Within r²SCAN+U with independent particles and r²SCAN+U's gap, at long wavelengths, Sr2YFeO6 in P21/c, #14 is found to have a zero-frequency birefringence at the independent-particle level of 0.010 and a n(0) (IPA) of 2.63.
V3SiC2 in P63/mmc, #194 was studied in r²SCAN, where its modulus of rigidity (G) equals 134 GPa and its Young's modulus (Y) equals 338 GPa.
Within r²SCAN, the (001) surface of ZrTi3 in Pmmn is found to have an E_surf of 1.96 J m⁻².
Within r²SCAN, NbMnFe2Co4 in I4/mmm, #139 is found to have a heat of formation of -0.13 eV/atom.
FeCoNi2 in P42/mmc was studied in r²SCAN, where its crystallographic density D_x equals 8.89 g/cm³, its E_compound − E_competing phases equals 25 meV atom⁻¹, its atomisation energy per atom equals 4.76 eV/atom and its N(E_F) equals 0.55 per eV per atom.
Within r²SCAN, HfNbC2 in R-3m, #166 is found to have a volume per atom of 11.8 A^3/atom.
BiCuS2 in Pnma, #62 (temperature: 600, bands: hse06, carriers: electrons, doping: 19) was studied in phonons at Γ and the response to a field (r²SCAN+rVV10), where its total (electronic + ionic) dielectric constant passed to AMSET equals 24.0 and its effective POP energy equals 23 meV.
Mg3Al13O2 in P-3m1, #164 (spin-orbit: if heavy) was studied in r²SCAN, where its electrical resistivity due to phonon scattering at room temperature in the direction of highest conductivity (r²SCAN plus any spin-orbit coupling correction) equals 5.13 uOhm cm, its resistivity anisotropy ρ_max/ρ_min (r2SCAN, with any spin-orbit correction) equals 56.44, its ρ_ph(77 K) from Ziman's formula (r2SCAN, with any SOC correction) equals 0.76 uOhm cm, its temperature coefficient of the phonon-limited resistivity at room temperature (r2SCAN, with any spin-orbit correction) equals 0.397 % per K, its electron Drude lifetime τ_D at room temperature from r2SCAN, with spin–orbit correction if any equals 12.8 fs and its unscreened free-carrier plasma energy (r2SCAN meta-GGA, any SOC correction included) equals 7.08 eV.